Calculated properties

formula & space group & system & functional & remark & result & lab value \\
\hline
In$_{2}$Ga$_{4}$BP$_{7}$ & Cm & silicon-for-indium substitution (Si$_\text{In}$) (site 2 of 2), 1 out of 4 & r²SCAN & - & a-axis lattice constant 27.45 Å; b-axis length 3.828 Å; lattice constant c 5.373 Å; mean dopant-site bond length (CN = 4) 2.267 Å; lattice volume change on a per-atom basis -2.581 % & - \\
Ba$_{2}$PtCuZn$_{6}$ & R$\bar{3}$m & - & r²SCAN+SOC & - & mean density of states in a window of roughly ±0.2 eV centred on E$_{F}$ 0.501 states/eV per atom & - \\
Mo$_{2}$V$_{2}$S$_{7}$Se & P1 & - & r²SCAN & - & mean density of states in a window of roughly ±0.4 eV centred on E$_{F}$ 0.514 states/eV per atom & - \\
MnRu$_{2}$As & Fm$\bar{3}$m & - & HSE & - & computed bandgap 0.00 eV & - \\
delafossite YCuO$_{2}$ & R$\bar{3}$m & silicon-for-oxygen substitution (Si$_\text{O}$), 12.5% Si doping & GGA-PBEsol & - & computed largest E$_{g}$ near the Fermi energy 0.276 eV; computed ε(lowest unoccupied) − ε(highest occupied) 0.276 eV & undoped YCuO2 (phase not stated): optical gap 3.5 eV \\
NbNiAl$_{2}$ & P4/mmm & - & HSE & doubtful: it includes the strain energy of another functional's geometry & ΔH$_{f}$ -0.58 eV per atom & - \\
LaPtAs & P6$_{3}$/mmc & neutral lanthanum vacancy (V$_\text{La}$), supercell of 24 atoms & HSE & - & mean density of states in a window of roughly ±0.4 eV centred on E$_{F}$ 0.278 states/eV per atom & - \\
thallium metaphosphate & P2$_{1}$/c & (001) slab, film 12.1 angstroms in thickness & N12 & - & ionization energy 6.44 eV & - \\